## Ta2Nb2MoWP6 (space group Amm2)
DFT-r2SCAN results
density: 9.119 g/cm³
mean distance to the nearest neighbour: 2.491 Å
lattice constant a: 6.528 Å
lattice constant b: 3.292 Å
lattice constant c: 17.17 Å
mean distance from Mo to its 6 nearest neighbours: 2.478 Å

## Ge5Si (space group Cm), v_Ge^0 defect (next to 4 Ge), 30-atom cell, Si-rich growth conditions
DFT (LDA) results
defect formation energy: 2.82 eV